Compound; System; Theory; Remark; Lowest-formation-energy charge state across the whole amorphous In₂O₃ band gap [e]
oxygen vacancy near the a-HfO₂/a-In₂O₃ interface; 1.7 Å into the amorphous HfO2 from interface 2, at a site bonded to 3 Hf + 1 In; DFT-r2SCAN; "one site in one model; shallow levels aren't counted; a nearby site is lower; a lower state of another sort isn't counted; a lower structure may be missing"; 2